DFT results

| Compound | Space group | System | Theory | Remark | Result |
|---|---|---|---|---|---|
| HfO2 | Pca21 | W_Hf, charge -1, spin 3/2, about C1 symmetry, nucleus: Hf with 7 O at 2.05 to 2.22 Å, 3.4 Å from the atom with the most spin | PBEsol on HSE06 geometries | hardly checked against measurements for such a metal; the electron may be partly the host's own; the isotropic part lacks core polarization | isotropic component of the ¹⁷⁷Hf hyperfine tensor 11.0 MHz; ¹⁷⁷Hf dipolar HFC A_dip (A∥ = A_iso + 2A_dip) -0.24 MHz |
| wurtzite GaN | P63mc | Mn on Ga's site next to Sn on Ga's site, charge 0, spin 5/2, about C1 symmetry, nucleus: Ga with 4 N at 1.90 to 1.98 Å, 3.23 Å from the atom with the most spin, the lower in isotropic coupling's size of 2 such | HSE06 | the isotropic part lacks core polarization | ⁶⁹Ga isotropic hyperfine coupling 8.86 MHz; Ga-69 dipolar hyperfine constant A_dip (A∥ = A_iso + 2A_dip) 0.65 MHz |